Relaxed structures from a DFT study of Mo on Ge's site in Ge4SeS3 (P-1)

They can include metastable forms and reference structures, such as a clean host or a free molecule. Learned potentials proposed many of the starting structures, and made any amorphous part.

A periodic cell (Ge31MoS24Se8, charge +1, net moment 3 μB), relaxed in DD-RSH-CAM:
64
Lattice="2.3529 -11.3034 -0.0003 -11.5463 -0.0593 -0.0006 -3.515 2.8268 -10.6645" pbc="T T T"
Ge -12.552 -7.428 -9.538
Ge -6.84 -7.252 -9.512
Ge -4.7 -4.644 -9.47
Ge -13.736 -1.872 -9.472
Ge -8.065 -1.774 -9.47
Ge -5.71 0.958 -9.496
Ge -10.293 -4.614 -9.392
Ge -11.39 0.969 -9.429
S -9.111 -7.862 -9.194
S -3.423 -7.858 -9.222
S -4.606 -2.294 -9.191
S -13.792 0.563 -9.156
S -12.668 -5.035 -9.087
S -7.029 -4.917 -9.053
S -10.426 -2.203 -9.091
S -8.096 0.641 -9.121
S -4.028 -5.031 -7.213
Se -6.344 -7.777 -7.105
S -10.919 0.621 -7.057
S -5.12 0.605 -7.143
Se -0.534 -7.821 -7.033
S -9.805 -5.046 -7.03
Se -7.546 -2.103 -6.963
Se -1.767 -2.137 -6.955
Ge -9.574 -7.448 -6.78
Ge -3.864 -7.383 -6.801
Ge -5.013 -1.788 -6.783
Ge -8.549 0.984 -6.763
Ge -2.745 0.955 -6.816
Ge -1.656 -4.667 -6.748
Ge -10.792 -1.782 -6.721
Ge -7.462 -4.62 -6.636
Ge -7.76 -6.74 -3.96
Ge -11.122 -3.909 -3.964
Ge -5.351 -3.813 -3.968
Ge -8.856 -1.085 -3.961
Ge -10.014 -9.539 -3.861
Ge -3.099 -1.034 -3.873
Ge -3.946 -9.48 -3.797
Ge -1.902 -6.935 -3.782
Se -5.23 -6.353 -3.812
Se -10.956 -6.453 -3.701
S -8.744 -3.501 -3.685
S -2.976 -3.454 -3.662
Se -12.122 -0.764 -3.73
Se -6.322 -0.713 -3.702
S -7.637 -9.13 -3.65
S -1.711 -9.192 -2.978
S -4.73 -9.106 -1.569
S -8.085 -6.31 -1.593
S -5.827 -3.522 -1.599
S -0.037 -3.506 -1.606
S -9.25 -0.676 -1.604
S -2.39 -6.241 -1.542
S 1.202 -9.152 -1.442
S -3.444 -0.747 -1.448
Ge -7.078 -9.554 -1.308
Ge -4.779 -6.672 -1.319
Ge -8.219 -3.895 -1.335
Ge -2.454 -3.841 -1.325
Ge -11.6 -1.158 -1.255
Ge -10.437 -6.778 -1.218
Ge -5.84 -1.124 -1.223
Mo -0.997 -9.766 -0.628

A periodic cell (Ge31MoS24Se8, net moment 2 μB), relaxed in DD-RSH-CAM:
64
Lattice="2.3529 -11.3034 -0.0003 -11.5463 -0.0593 -0.0006 -3.515 2.8268 -10.6645" pbc="T T T"
Ge -6.754 -7.209 -9.585
Ge -12.535 -7.454 -9.522
Ge -4.713 -4.732 -9.549
Ge -8.052 -1.789 -9.465
Ge -2.236 -1.806 -9.488
Ge -5.69 0.944 -9.49
Ge -10.277 -4.631 -9.384
Ge -11.409 1.015 -9.447
S -3.403 -7.877 -9.2
S -9.103 -7.845 -9.192
S -4.625 -2.298 -9.206
S -13.811 0.578 -9.158
S -12.655 -5.051 -9.096
S -7.057 -4.895 -9.075
S -10.415 -2.216 -9.099
S -8.084 0.631 -9.134
S -4.036 -5.052 -7.266
Se -6.335 -7.769 -7.152
S -10.92 0.624 -7.076
S -5.124 0.595 -7.135
Se -0.544 -7.823 -7.011
S -9.807 -5.051 -7.022
Se -7.544 -2.103 -6.961
Se -1.775 -2.141 -6.969
Ge -9.568 -7.463 -6.796
Ge -3.862 -7.39 -6.796
Ge -1.676 -4.675 -6.771
Ge -5.001 -1.811 -6.818
Ge -2.748 0.948 -6.814
Ge -8.554 0.999 -6.785
Ge -7.458 -4.628 -6.664
Ge -10.797 -1.779 -6.738
Ge -7.756 -6.734 -3.953
Ge -5.358 -3.806 -3.965
Ge -11.123 -3.917 -3.949
Ge -8.844 -1.081 -3.944
Ge -10.029 -9.526 -3.833
Ge -3.931 -9.472 -3.779
Ge -1.903 -6.941 -3.766
Se -5.222 -6.352 -3.828
Ge -3.111 -1.009 -3.844
Se -10.952 -6.453 -3.67
S -8.745 -3.499 -3.672
S -2.987 -3.434 -3.66
Se -12.121 -0.758 -3.735
Se -6.316 -0.71 -3.673
S -7.645 -9.125 -3.65
S -1.723 -9.172 -2.926
S -4.744 -9.088 -1.565
S -8.064 -6.316 -1.592
S -5.82 -3.541 -1.601
S -0.053 -3.491 -1.599
S -9.262 -0.666 -1.596
S -2.412 -6.222 -1.541
S 1.192 -9.163 -1.436
S -3.434 -0.721 -1.442
Ge -7.091 -9.54 -1.306
Ge -4.797 -6.654 -1.322
Ge -8.205 -3.909 -1.324
Ge -2.474 -3.822 -1.322
Ge -11.618 -1.14 -1.267
Ge -10.424 -6.851 -1.178
Ge -5.773 -1.125 -1.185
Mo -1.005 -9.75 -0.547

A periodic cell (Ge31MoS24Se8, charge -1, net moment 1 μB), relaxed in DD-RSH-CAM with forces of up to 0.11 eV/Å left:
64
Lattice="2.3529 -11.3034 -0.0003 -11.5463 -0.0593 -0.0006 -3.515 2.8268 -10.6645" pbc="T T T"
Ge -4.74 -4.891 -9.671
Ge -6.685 -7.142 -9.639
Ge -12.526 -7.478 -9.519
Ge -8.033 -1.788 -9.465
Ge -2.266 -1.814 -9.49
Ge -5.644 0.898 -9.48
Ge -11.421 1.046 -9.462
Ge -10.267 -4.646 -9.377
S -3.38 -7.935 -9.241
S -9.109 -7.839 -9.2
S -4.61 -2.31 -9.226
S -13.818 0.587 -9.164
S -12.64 -5.061 -9.095
S -7.072 -4.876 -9.074
S -10.403 -2.222 -9.109
S -8.062 0.622 -9.142
S -4.027 -5.103 -7.327
Se -6.31 -7.762 -7.193
S -10.915 0.625 -7.097
S -5.106 0.568 -7.126
Se -0.546 -7.825 -7.007
S -9.801 -5.059 -7.015
Se -7.526 -2.109 -6.967
Se -1.775 -2.143 -6.973
Ge -4.962 -1.853 -6.869
Ge -9.56 -7.475 -6.823
Ge -3.827 -7.419 -6.842
Ge -1.703 -4.69 -6.781
Ge -10.792 -1.777 -6.76
Ge -2.738 0.942 -6.818
Ge -8.549 1.018 -6.809
Ge -7.444 -4.636 -6.673
Ge -7.772 -6.716 -3.955
Ge -11.151 -3.906 -3.951
Ge -5.38 -3.801 -3.98
Ge -8.851 -1.069 -3.954
Ge -3.156 -0.975 -3.857
Ge -10.057 -9.5 -3.811
Ge -3.899 -9.457 -3.775
Ge -1.932 -6.938 -3.765
Se -5.24 -6.348 -3.828
S -7.665 -9.108 -3.661
Se -10.977 -6.437 -3.662
S -8.769 -3.486 -3.677
S -3.018 -3.399 -3.685
Se -12.152 -0.733 -3.749
Se -6.323 -0.705 -3.682
S -1.709 -9.16 -2.884
S -4.754 -9.081 -1.58
S -8.078 -6.3 -1.595
S -2.447 -6.176 -1.566
S -5.831 -3.535 -1.615
S -0.084 -3.465 -1.611
S -9.284 -0.649 -1.613
S -3.42 -0.735 -1.45
S 1.207 -9.152 -1.411
Ge -7.099 -9.521 -1.319
Ge -4.811 -6.638 -1.327
Ge -8.214 -3.896 -1.327
Ge -2.515 -3.777 -1.336
Ge -11.648 -1.115 -1.287
Ge -10.446 -6.846 -1.169
Ge -5.758 -1.107 -1.199
Mo -0.978 -9.756 -0.503

A periodic cell (Ge31MoS24Se8, charge -2), relaxed in DD-RSH-CAM with forces of up to 0.12 eV/Å left:
64
Lattice="2.3529 -11.3034 -0.0003 -11.5463 -0.0593 -0.0006 -3.515 2.8268 -10.6645" pbc="T T T"
Ge -6.539 -7.124 -9.742
Ge -4.724 -4.951 -9.691
Ge -12.473 -7.516 -9.501
Ge -8.001 -1.794 -9.45
Ge -2.282 -1.796 -9.472
Ge -5.617 0.898 -9.46
Ge -10.235 -4.67 -9.367
Ge -11.436 1.073 -9.45
S -3.327 -7.922 -9.32
S -9.123 -7.861 -9.182
S -4.607 -2.25 -9.2
S -12.607 -5.088 -9.098
S -7.056 -4.879 -9.086
S -10.376 -2.239 -9.105
S -13.833 0.594 -9.136
S -8.039 0.612 -9.136
S -4.012 -5.125 -7.354
Se -6.275 -7.766 -7.242
S -10.902 0.618 -7.096
S -5.12 0.598 -7.093
Se -0.538 -7.827 -6.978
S -9.771 -5.08 -7.013
Se -1.755 -2.156 -6.969
Se -7.514 -2.118 -6.955
Ge -3.795 -7.464 -6.926
Ge -4.951 -1.831 -6.864
Ge -9.541 -7.513 -6.839
Ge -1.698 -4.708 -6.802
Ge -10.772 -1.783 -6.766
Ge -2.75 0.946 -6.79
Ge -8.536 1.034 -6.812
Ge -7.406 -4.659 -6.702
Ge -7.794 -6.701 -3.957
Ge -5.401 -3.792 -3.974
Ge -11.157 -3.905 -3.946
Ge -8.862 -1.06 -3.948
Ge -10.103 -9.466 -3.814
Ge -3.912 -9.439 -3.778
Se -5.257 -6.333 -3.835
Ge -3.182 -0.972 -3.842
Se -12.184 -0.711 -3.752
S -7.711 -9.092 -3.678
Ge -1.945 -6.957 -3.745
S -8.782 -3.477 -3.665
S -3.038 -3.391 -3.675
Se -6.343 -0.686 -3.65
Se -10.991 -6.436 -3.641
S -1.728 -9.168 -2.848
S -4.815 -9.055 -1.614
S -8.086 -6.301 -1.591
S -2.469 -6.168 -1.562
S -5.844 -3.535 -1.611
S -0.1 -3.452 -1.613
S -9.315 -0.628 -1.615
S 1.218 -9.175 -1.409
S -3.419 -0.758 -1.429
Ge -7.156 -9.496 -1.324
Ge -4.843 -6.626 -1.337
Ge -8.217 -3.9 -1.312
Ge -2.528 -3.77 -1.319
Ge -11.674 -1.096 -1.294
Ge -5.753 -1.086 -1.159
Ge 1.087 -6.818 -1.146
Mo -1.004 -9.777 -0.531

A periodic cell (Ge31MoS24Se8, charge +4), relaxed in DD-RSH-CAM:
64
Lattice="2.3529 -11.3034 -0.0003 -11.5463 -0.0593 -0.0006 -3.515 2.8268 -10.6645" pbc="T T T"
Ge -1.141 -7.287 -9.457
Ge -8.11 -1.783 -9.404
Ge -2.228 -1.838 -9.393
Ge -11.354 1.011 -9.352
Ge -5.745 1.046 -9.405
Ge -6.791 -7.407 -9.322
Ge -4.55 -4.669 -9.315
Ge -10.315 -4.567 -9.32
S -13.766 0.55 -9.155
S -9.17 -7.855 -9.092
S -3.435 -7.841 -9.135
S -4.629 -2.244 -9.126
S -8.09 0.657 -9.08
S -12.729 -5.007 -8.997
S -6.928 -4.998 -8.985
S -10.476 -2.169 -9.034
Se -0.538 -7.813 -7.084
S -5.132 0.61 -7.144
S -9.825 -5.003 -7.006
S -4.028 -5.027 -6.98
S -10.916 0.624 -6.97
Se -6.338 -7.796 -6.863
Se -7.572 -2.109 -6.939
Se -1.792 -2.118 -6.821
Ge -5.051 -1.778 -6.775
Ge -2.761 0.956 -6.845
Ge -9.603 -7.4 -6.737
Ge -3.824 -7.429 -6.741
Ge -10.79 -1.776 -6.661
Ge -8.546 0.984 -6.703
Ge -7.461 -4.635 -6.623
Ge -1.706 -4.643 -6.649
Ge -1.838 -6.517 -4.172
S -1.791 -9.082 -4.124
Ge -4.242 -9.6 -3.966
Ge -11.106 -3.763 -3.967
Ge -2.969 -1.232 -4.035
Ge -9.004 -1.089 -3.977
Ge -9.918 -9.554 -3.853
Ge -7.657 -6.851 -3.854
Se -10.925 -6.31 -3.883
Ge -5.238 -3.933 -3.895
Se -6.458 -0.782 -3.842
S -8.755 -3.46 -3.669
Se -5.119 -6.469 -3.575
S -2.859 -3.561 -3.475
Se -12.179 -0.725 -3.43
S -7.62 -9.211 -3.307
Mo -1.686 -9.222 -1.946
S -2.067 -6.683 -1.716
S -3.801 -0.147 -1.735
S -4.036 -9.326 -1.557
S 0.61 -8.901 -1.61
S -8.182 -6.289 -1.56
S -5.838 -3.453 -1.578
S 0.075 -3.571 -1.505
S -9.219 -0.747 -1.505
Ge -6.061 -1.078 -1.356
Ge 0.969 -6.493 -1.346
Ge -8.231 -3.878 -1.301
Ge -4.421 -6.883 -1.149
Ge -2.213 -3.999 -1.08
Ge -7.042 -9.781 -0.912
Ge -11.502 -1.271 -0.878

A periodic cell (Ge31MoS24Se8, charge +4), relaxed in DD-RSH-CAM:
64
Lattice="2.3529 -11.3034 -0.0003 -11.5463 -0.0593 -0.0006 -3.515 2.8268 -10.6645" pbc="T T T"
Ge -1.085 -7.336 -9.495
Ge -13.755 -1.873 -9.457
Ge -6.791 -7.401 -9.393
Ge -8.042 -1.787 -9.433
Ge -11.422 0.959 -9.4
Ge -5.722 1.039 -9.411
Ge -4.554 -4.699 -9.332
Ge -10.266 -4.626 -9.35
S -9.146 -7.889 -9.124
S -3.397 -7.872 -9.063
S -4.57 -2.306 -9.09
S -13.822 0.551 -9.128
S -8.085 0.642 -9.068
S -12.671 -5.03 -9.039
S -6.929 -4.994 -8.969
S -10.381 -2.231 -9.047
Se -0.501 -7.829 -7.063
S -5.11 0.57 -7.121
S -9.771 -5.058 -7.001
S -3.958 -5.08 -7.025
S -10.924 0.596 -7.007
Se -6.331 -7.814 -6.915
Se -1.713 -2.159 -6.939
Se -7.507 -2.133 -6.942
Ge -9.578 -7.458 -6.763
Ge -2.744 0.941 -6.786
Ge -3.818 -7.467 -6.703
Ge -1.615 -4.676 -6.695
Ge -10.775 -1.79 -6.691
Ge -4.98 -1.806 -6.712
Ge -8.583 0.973 -6.724
Ge -7.438 -4.653 -6.631
Ge -4.134 -9.547 -4.077
Ge -1.86 -6.713 -4.106
Ge -11.109 -3.813 -4.008
Ge -8.928 -1.084 -3.987
S -1.74 -9.139 -3.884
Ge -7.681 -6.795 -3.9
Ge -5.313 -3.84 -3.872
Ge -9.982 -9.482 -3.752
Se -10.941 -6.347 -3.801
Ge -3.187 -1.013 -3.787
Se -6.429 -0.746 -3.772
Se -5.179 -6.386 -3.673
S -8.766 -3.461 -3.647
Se -12.25 -0.684 -3.613
S -7.638 -9.163 -3.44
S -2.986 -3.397 -3.44
S -4.272 -9.211 -1.664
S -2.204 -6.58 -1.676
S -8.138 -6.287 -1.588
S -5.869 -3.451 -1.554
S -0.013 -3.488 -1.599
S -9.293 -0.732 -1.58
Mo -1.703 -9.163 -1.548
S 0.789 -8.981 -1.525
S -3.714 -0.313 -1.524
Ge 1.022 -6.586 -1.266
Ge -8.227 -3.887 -1.28
Ge -4.577 -6.827 -1.23
Ge -5.997 -1.026 -1.233
Ge -6.971 -9.722 -1.077
Ge -2.288 -3.953 -1.129
Ge -0.101 -1.098 -1.126

A periodic cell (Ge31MoS24Se8, charge +3, net moment 1 μB), relaxed in DD-RSH-CAM with forces of up to 0.15 eV/Å left:
64
Lattice="2.3529 -11.3034 -0.0003 -11.5463 -0.0593 -0.0006 -3.515 2.8268 -10.6645" pbc="T T T"
Ge -1.114 -7.34 -9.492
Ge -2.226 -1.817 -9.451
Ge -6.815 -7.412 -9.371
Ge -8.053 -1.786 -9.421
Ge -11.432 0.973 -9.387
Ge -5.743 1.032 -9.418
Ge -4.589 -4.698 -9.339
Ge -10.287 -4.619 -9.335
S -9.17 -7.889 -9.103
S -3.424 -7.875 -9.075
S -4.593 -2.302 -9.105
S -13.83 0.549 -9.116
S -8.093 0.637 -9.071
S -12.697 -5.034 -9.021
S -6.952 -5.004 -8.968
S -10.4 -2.221 -9.041
Se -0.543 -7.827 -7.063
S -5.138 0.574 -7.127
S -3.996 -5.065 -7.027
S -9.809 -5.043 -7.007
S -10.938 0.589 -7.018
Se -6.334 -7.82 -6.901
Se -7.528 -2.14 -6.944
Se -1.754 -2.145 -6.927
Ge -2.771 0.942 -6.779
Ge -3.827 -7.461 -6.71
Ge -9.603 -7.449 -6.728
Ge -1.663 -4.655 -6.686
Ge -10.793 -1.796 -6.677
Ge -5.012 -1.805 -6.72
Ge -8.575 0.953 -6.701
Ge -7.454 -4.661 -6.609
Ge -4.114 -9.508 -4.081
Ge -1.809 -6.709 -4.147
Ge -11.093 -3.821 -4.009
Ge -8.933 -1.064 -3.982
S -1.714 -9.137 -3.923
Ge -7.663 -6.826 -3.899
Ge -5.305 -3.845 -3.901
Ge -9.951 -9.48 -3.777
Se -10.895 -6.353 -3.819
Ge -3.154 -1.015 -3.8
Se -6.418 -0.719 -3.777
Se -5.15 -6.387 -3.667
S -8.755 -3.45 -3.632
Se -12.225 -0.695 -3.588
S -2.968 -3.408 -3.465
S -7.589 -9.184 -3.389
S -4.223 -9.213 -1.663
S -2.164 -6.577 -1.703
Mo -1.666 -9.154 -1.565
S -8.112 -6.287 -1.572
S -0.008 -3.487 -1.594
S -5.852 -3.44 -1.574
S -9.301 -0.735 -1.564
S 0.832 -8.981 -1.527
S -3.696 -0.31 -1.538
Ge -10.499 -6.663 -1.281
Ge -8.202 -3.891 -1.275
Ge -5.98 -1.014 -1.25
Ge -4.531 -6.84 -1.238
Ge -2.285 -3.969 -1.16
Ge -6.976 -9.731 -1.055
Ge -0.104 -1.104 -1.121
